First-principles data

When Al₅P₂As₃ in I-4m2, No. 119 is calculated with r2SCAN (remark: doubtful), the electron effective mass m* is 0.33 mₑ.
We ran rVV10 on Sb4Se4Br3Cl in P3m1 and found that its electron effective mass m* is 0.35 mₑ.
We ran rVV10 on SnTlF₃ in R-3, No. 148 and found that its electron effective mass m* is 1.03 mₑ.
We ran LDA on BTeF in P3m1, No. 156 (remark: doubtful) and found that its electron effective mass m* is 0.37 mₑ.
When Sn₂CdO₂Br₂ in C2/m, No. 12 is calculated with HLE17, the electron effective mass m* is 0.52 mₑ.
When CdSr₄O₅ in I4/mmm, No. 139 is calculated with MGGAC, the electron effective mass m* is 0.50 mₑ.
We ran HSE06+D3(BJ) on Zr₂HfS₃Se₃ in P3m1, No. 156 and found that its electron effective mass m* is 0.60 mₑ.
When Cd4Zn3Se7 in R3m is calculated with r2SCAN, the electron effective mass m* is 0.10 mₑ.
We ran LDA (VWN) on half-Heusler HfPtGe in F-43m and found that its electron effective mass m* is 0.26 mₑ.
We ran N12 on Ag₂SrSe₂ in P-3m1, No. 164 and found that its electron effective mass m* is 0.09 mₑ.
When Zn₃Mg₂STe₄ in R3m, No. 160 is calculated with r2SCAN, the electron effective mass m* is 0.16 mₑ.
When LiNa₅O₆ in Cm, No. 8 is calculated with LDA, the electron effective mass m* is 1.03 mₑ.
We ran PBEsol on InSeO₃F in P2₁/m, No. 11 and found that its electron effective mass m* is 0.59 mₑ.
We ran mBEEF on SrPdBr6 in R-3m (remark: doubtful) and found that its electron effective mass m* is 0.32 mₑ.
We ran PBEsol on Ca₄SSe₂Te in P-4m2, No. 115 and found that its electron effective mass m* is 0.30 mₑ.
We ran PBEsol on NaHTe in P21/m and found that its electron effective mass m* is 0.48 mₑ.
When GaLuRb₂Br₆ in R-3, No. 148 is calculated with r2SCAN, the electron effective mass m* is 0.68 mₑ.
When TiSi4C5 in R3m is calculated with r2SCAN, the electron effective mass m* is 0.97 mₑ.
We ran r2SCAN on CuCsTe in P6₃/mmc, No. 194 (remark: doubtful) and found that its electron effective mass m* is 0.44 mₑ.
When Pt₃S₅O in R3, No. 146 is calculated with r2SCAN+D3(BJ) (remark: doubtful), the electron effective mass m* is 0.40 mₑ.
We ran PBEsol on MgBaS₂O₈ in P-3m1, No. 164 and found that its electron effective mass m* is 0.53 mₑ.
We ran EV93 on Bi₄CaSrO₈ in Cm, No. 8 and found that its electron effective mass m* is 0.47 mₑ.
When GaInSe₂ in P2₁/m, No. 11 is calculated with r2SCAN+SOC, the electron effective mass m* is 0.37 mₑ.
When In₂Ba₃O₅Se in P4/mmm, No. 123 is calculated with HSE12s, the electron effective mass m* is 0.25 mₑ.
When SnSi₅ in I-4m2, No. 119 is calculated with TASK, the electron effective mass m* is 0.29 mₑ.
When Ti₂Mg₂SrO₇ in Imm2, No. 44 is calculated with r2SCAN, the electron effective mass m* is 2.14 mₑ.
When AlMg₂CuTe₄ in I-42m, No. 121 is calculated with PBEsol, the electron effective mass m* is 0.14 mₑ.
When CdAt₂ in P4₂/nmc, No. 137 is calculated with HLE17, the electron effective mass m* is 0.25 mₑ.
We ran PBEsol on IrPbLiH₆ in F-43m, No. 216 and found that its electron effective mass m* is 0.46 mₑ.
We ran r2SCAN on Cs2LuAgBr6 in Fm-3m and found that its electron effective mass m* is 0.29 mₑ.
We ran PBEsol+SOC on HfSiC₂ in P3m1, No. 156 and found that its electron effective mass m* is 0.35 mₑ.
We ran r2SCAN on Sn₂HfGeO₈ in Cmm2, No. 35 and found that its electron effective mass m* is 0.30 mₑ.